DFT results

Calculations on CoCu3 (P63/mmc) with EAM (force field) yield a volume of 11.8 Å³/atom.

With revPBE, we obtain for BiAs (R3m) a heat of formation of -0.03 eV/atom.

With PBE, we obtain for TaNb3N4 (C2, no. 5) (applied [100]–[001] shear of +2.25%) (remark: doubtful: the k-points may have missed a band edge, or a crossing of bands) a mh* (harmonic average over directions) of 0.810 m_0.

Calculations on AgPbAs (P4_2/mmc, no. 131) with LDA yield a calculated bandgap of 0.00 eV.